Simulation summary

r²SCAN gives the Sc-Au-Zn-Ga compound Sc4Au2ZnGa [R-3m, #166] an absorptive part ε2 of the interband dielectric function averaged from 800 to 2500 nm of 11.